Compound & Symmetry & Theory & Result \\
\hline
Ba2Ni5Sn4 intermetallic & C2/m & r2SCAN & (ρλ)_max (worst transport axis) 44.2 ×10⁻¹⁶ Ω m² \\
yttrium rhodium zinc silicide Y2Rh3ZnSi4 & P-4m2 & r2SCAN & (ρλ)_max (worst transport axis) 28.8 ×10⁻¹⁶ Ω m² \\
lanthanum iridium gold nitride La8Ir3Au3N & R-3m & r2SCAN & (ρλ)_max (worst transport axis) 33.8 ×10⁻¹⁶ Ω m² \\
La2MgPd3Zn4 intermetallic & P-4m2 & r2SCAN & (ρλ)_max (worst transport axis) 28.1 ×10⁻¹⁶ Ω m² \\
Y2HfPt9 intermetallic & P4/mmm & r2SCAN & (ρλ)_max (worst transport axis) 18.3 ×10⁻¹⁶ Ω m² \\
Ac4Rh3 intermetallic & C2/m & r2SCAN & (ρλ)_max (worst transport axis) 27.8 ×10⁻¹⁶ Ω m² \\
calcium copper silicide Ca3Cu3Si & C2/m & r2SCAN & (ρλ)_max (worst transport axis) 40.9 ×10⁻¹⁶ Ω m² \\
hafnium titanium niobium carbide Hf2TiNbC4 & P2/m & r2SCAN & (ρλ)_max (worst transport axis) 14.0 ×10⁻¹⁶ Ω m² \\
Zr4TaRu5 intermetallic & P4/mmm & r2SCAN & (ρλ)_max (worst transport axis) 22.8 ×10⁻¹⁶ Ω m² \\
gold niobium vanadium sulfide Au2NbVS4 & P-6m2 & r2SCAN & (ρλ)_max (worst transport axis) 640 ×10⁻¹⁶ Ω m² \\
CuAu2Zn intermetallic & I4/mmm & r2SCAN & (ρλ)_max (worst transport axis) 7.85 ×10⁻¹⁶ Ω m² \\
yttrium silver tin chloride YAg2SnCl8 & P2/m & r²SCAN+rVV10 & (ρλ)_max (worst transport axis) 354 ×10⁻¹⁶ Ω m² \\
Cr4GaAl & Cmmm & r2SCAN & (ρλ)_max (worst transport axis) 216 ×10⁻¹⁶ Ω m² \\
MnFe4 intermetallic & Fmmm & r2SCAN & (ρλ)_max (worst transport axis) 73.9 ×10⁻¹⁶ Ω m² \\
tantalum palladium nitride Ta3PdN & Cmcm & r2SCAN & (ρλ)_max (worst transport axis) 29.8 ×10⁻¹⁶ Ω m² \\
NaEuPd2Sn4 intermetallic & Amm2 & r2SCAN & (ρλ)_max (worst transport axis) 19.5 ×10⁻¹⁶ Ω m²; spin polarization of the current -17 % \\
ZrCoAl4 & Pmma & r2SCAN & (ρλ)_max (worst transport axis) 35.0 ×10⁻¹⁶ Ω m² \\
TaV3Ru6 & P21/m & r2SCAN & (ρλ)_max (worst transport axis) 33.0 ×10⁻¹⁶ Ω m² \\
calcium manganese selenide CaMn4Se8 & R-3m & r2SCAN & (ρλ)_max (worst transport axis) 68.6 ×10⁻¹⁶ Ω m²; spin polarization of the current 100 % \\
Cr5Rh6Ga intermetallic & Immm & r2SCAN & (ρλ)_max (worst transport axis) 19.8 ×10⁻¹⁶ Ω m² \\
BaPtZn2 & R-3m & r2SCAN & (ρλ)_max (worst transport axis) 44.3 ×10⁻¹⁶ Ω m² \\
La2GaAl intermetallic & Amm2 & r2SCAN & (ρλ)_max (worst transport axis) 40.5 ×10⁻¹⁶ Ω m²; spin polarization of the current 15 % \\
magnesium gallium germanide Mg5Ga4Ge & P4/mmm & r2SCAN & (ρλ)_max (worst transport axis) 10.9 ×10⁻¹⁶ Ω m² \\
ZrPd5Au6 & Immm & r2SCAN & (ρλ)_max (worst transport axis) 18.1 ×10⁻¹⁶ Ω m² \\